## monoclinic Rb<sub>2</sub>ZrCl<sub>4</sub>Br<sub>2</sub> [C2/m], (010) surface, 10.9 Å thick
r²SCAN+SOC results
CBM depth below vacuum: 3.65 eV